DFT results

crystal & symmetry & case & functional & remark & result \\
\hline
an isolated pair of neutral He and Lu atoms & - & lowest electronic state found, positive if the Lu end is positive & scalar-relativistic r2SCAN & - & μ at 0.35 Å separation 0.23 D; μ at 0.4 Å separation 0.36 D; μ at 0.45 Å separation 0.49 D; μ at 0.5 Å separation 0.58 D; μ at 0.6 Å separation 1.00 D; μ at 0.7 Å separation 1.37 D \\
reaction CH4* → CH3* + H* on Al-terminated θ-CuAl2(001) precovered with 8.2 CH3 per nm² & - & simulation cell of 1.46 nm² in the surface plane & optB88-vdW//rev-vdW-DF2 & not checked against measurements; the surface itself rearranges; the layer rearranges into a higher form than its reference, and a lower one may exist & ΔE$_{rxn}$ (species adsorbed separately) 1.07 eV \\
Si on Mo's site in a stack of amorphous Al2O3 between Mo(110) electrodes & - & in the interfacial atomic layer of the electrode at interface 1, 3 Al and 10 Mo nearest neighbours, areal density 8.9×10¹³ cm⁻² & LAK & one site in one model; includes a wider rearrangement of the stack; only its sign was checked against measurements & ΔΦ$_{B}$,n (> 0 when the effective work function increases) -0.45 eV \\
interstitial oxygen in amorphous indium zinc oxide (In:Zn = 5:1) & - & at a site where it relaxes in charge state 0 to a peroxide ion, with O–In bonds of 2.16 and 2.24 Å on one O and 2.16 and 2.28 Å on the other & HSE06 & a learned potential made the glass; not checked against measurements, and a related check on crystals missed; a single hole may be bound too weakly; one site in one model; includes a lasting rearrangement of the glass & transition level ε(−/0) measured down from the CBM -0.12 eV; transition level ε(2−/−) measured down from the CBM 0.79 eV; transition level ε(−/0) measured from the VBM 1.87 eV; transition level ε(2−/−) measured from the VBM 0.96 eV \\
reaction SiOC(CH3)(CHC(CH3)(O))* → acac* + Si* on Ni/Si-terminated NiSi(111) & - & acac: acetylacetonate & rev-vdW-DF2 & this method missed its lab check; the surface itself rearranges; the barrier may be too low, as DFT didn't follow the whole path & barrier height from the adsorbed reactant to the transition state 0.45 eV \\
gas-phase abstraction Ru(cymene)(chd) + H → Ru(cyclo[C(CH(CH2)(CH3))CHCHC(CH3)CHCH])(chd) + H2 & - & chd: 1,3-cyclohexadiene, cymene: p-cymene & transition-state theory with Eckart tunneling on PW6B95-D3(BJ)//ωB97X-D3(BJ) & not checked against measurements & log10 of the bimolecular rate constant in cm³/(molecule·s) at 100 °C (high-pressure limit) -15.1; log10 of the bimolecular rate constant in cm³/(molecule·s) at 200 °C (high-pressure limit) -14.2; log10 of the bimolecular rate constant in cm³/(molecule·s) at 300 °C (high-pressure limit) -13.6; log10 of the bimolecular rate constant in cm³/(molecule·s) at 400 °C (high-pressure limit) -13.2 \\
diamond cubic Si & Fd-3m & Ge on Si's site next to Zn on Si's site, charge +1, spin 3/2, about C3v symmetry, nucleus: Ge with 3 Si at 2.39 Å and 1 Zn at 2.49 Å, part of the defect, 2.49 Å from the atom with the most spin & DD-PBE0 on HSE06 geometries & the ground state is unsure; probably depends on the cell's size; sensitive to the k-mesh; the isotropic part lacks core polarization & a$_{iso}$(⁷³Ge) -5.82 MHz; ⁷³Ge axial hyperfine parameter b (defined by A∥ = a + 2b) -3.87 MHz \\
MoOCl$_{4}$ on clean Mo(110) & - & coverage 0.89 per nm², reacted: split into MoOCl (on Mo) and 3 × Cl (on Mo), 3 Mo-Cl bonds opened & r2SCAN+rVV10 & this method missed its lab check & reaction energy for chemisorption from the gas, with reaction at the surface (negative = exothermic) -8.74 eV \\